Calculated properties

Formula & Symmetry & Theory & Volume [Å³ per atom] \\
\hline
trigonal NaLiNb$_2$O$_4$ & #164 & PET-MAD-S 1.6 (machine-learned potential) & 10.2 \\
MnCoPdNi & Pmm2 & LDA & 11.5 \\